According to PBEsol on HSE06 geometries, In on Hf's site next to Si on Hf's site in monoclinic HfO2 (P21/c) (charge 0, spin 1/2, about C1 symmetry, nucleus: Hf with 7 O at 2.03 to 2.25 Å, 2.22 Å from the atom with the most spin) (remark: a lower, rearranged state exists) has a N↑ − N↓ in the atom's Voronoi cell of -0.009 electrons.

At the r²SCAN on HSE06 geometries level, Ca on Al's site next to Mg on Al's site in alpha-Al2O3 (R-3c) (charge -1, spin 1/2, about C1 symmetry, nucleus: Al with 6 O at 1.85 to 1.98 Å, 2.8 Å from the atom with the most spin) (remark: the isotropic part lacks core polarization) shows a ²⁷Al Fermi contact coupling A_iso of -11.5 MHz and a ²⁷Al anisotropic hyperfine constant b (A∥ = a + 2b) of 0.66 MHz.

According to PBEsol at r²SCAN's lattice, Si on C's site next to a vacancy of C in 4H-SiC (P63mc) (4H polytype, charge +1, C1 symmetry, local vibrational mode: the 2nd highest of 2, in a phonon gap) (remark: its lab check passed, but had no case like this) has a harmonic wavenumber ν̃ of 626 cm⁻¹.

According to PBEsol, migration of Ti atoms along the symmetric Σ7 [-111] tilt grain boundary on the (321) plane in fcc Al (remark: the same calculation in r2SCAN missed its lab check; metastable, as the host can rebuild around the defect) has an energy of the Ti_Al–v_Al pair above the most favourable Ti configuration there of 0.43 eV.

At the RPBE ΔSCF on r²SCAN+rVV10 geometries level, a Si atom (bonded to 4 Mo of the surface) of reacted SiI4 (split into Si (on Mo) and 4 × I (on Mo)) on bare (110)-oriented molybdenum surface (surface coverage 0.89 nm⁻²) (remark: not checked against measurements; other products may be lower) shows a XPS chemical shift of Si 2p3/2 vs. Si bonded to 4 I in SiI4(g) (adsorbate-free surface work function added) of -5.79 eV.

At the HSE06-D3//r²SCAN+rVV10 level, GaMe3 adsorbed on β-Si3N4(0001) with 6.0 Si-H and 6.0 NH per nm² (adsorbed without dissociation, 0.67/nm²) (remark: not checked against measurements) shows an energy of adsorption, negative when adsorption is favorable of -0.81 eV.

According to optB88-vdW//rev-vdW-DF2, Al(acac) adsorbed on Al/Cu-terminated θ-CuAl2(101) (acac: acetylacetonate) (remark: the same calculation in rev-vdW-DF2 missed its lab check) has a formation energy referenced to solid Al and gas-phase CH4, H2O and H2 of 2.96 eV.

According to PBEsol on r²SCAN+rVV10 geometries, a free-standing (0001) film of hexagonal La2O3, space group P-3m1, 6 cation layers thick (2×2 periodicity, unpassivated, Y substituted for La at 1 per 53 Å² cell in cation layer 2 from the surface, orientation indexed to a = 3.9 Å, b = 3.9 Å, c = 6.1 Å) (remark: not checked against measurements) has a solution energy (taking up bixbyite Y2O3 and giving off hexagonal La2O3) of 0.201 eV per Y and a change in the vacuum level difference across the slab relative to the undoped slab (surface closer to the dopants minus surface farther away) of 0.02 eV.

At the optB86b-vdW on r²SCAN geometries level, vacancy-mediated tungsten diffusion in tantalum diboride (TaB2) (P6/mmm) (replacing tantalum, with a tantalum-site vacancy as its partner) (remark: not checked against measurements) shows an impurity–vacancy binding energy (positive if attractive) of 0.14 eV.

At the DD-r²SCAN level, the complex formed by substitutional platinum and substitutional boron in c-elemental silicon (M_tot = 1 μ_B at q = 0, M_tot = 0 μ_B at q = -1) shows a (0/-) level relative to the valence band maximum of 0.73 eV and a (0/-) level's depth below the conduction band minimum of 0.42 eV.

At the r2SCAN level, interstitial H near the interface of orthorhombic HfO2(100) on amorphous SiO2 (1.0 Å into the amorphous SiO2 from interface 2, bonded to 1 O at charge +1, bonded to 1 Hf + 1 Si at charge -1, Fermi level at the VBM of orthorhombic HfO2, against H2 molecules) (remark: one site in one model; not checked against measurements) shows a formation energy (q = +1) of -3.59 eV and a formation energy (q = -1) of 3.80 eV.

At the r2SCAN level, Cd impurity in cobalt disilicide (CoSi2) (Fm-3m) (element-rich limits at μi = μi(pure element) or where a vacancy formation energy reaches zero, other compounds neglected) (remark: this method missed its lab check; this route is in doubt) shows an equilibrium activation energy for diffusion by the Si vacancy mechanism, relative to its most stable site (Co-rich limit) of 2.58 eV and an equilibrium Ea for Si-vacancy-assisted diffusion from the ground-state site, Si-rich of 3.31 eV.